Simulation summary

Calculations on an O atom (bonded to 1 In, 1 Ga and 1 Zn; to 1 In, 2 Ga and 1 Zn without the defect; 2.71 Å from the defect) at an O vacancy holding two H (charge +2; as one H on metal and a hydroxyl; the missing O was bonded to 1 In, 1 Ga and 1 Zn; nearest metals Zn at 1.9 Å, Ga at 2.0 Å, In at 2.5 Å, Ga at 2.7 Å and Ga at 3.1 Å) in InGaZnO4 in the amorphous state with r2SCAN (remark: such values missed their lab check; a learned potential made the glass; the sign means little, as η is near 1) yield a ¹⁷O QCC (C_Q) of -3.45 MHz and an EFG tensor asymmetry of 0.95.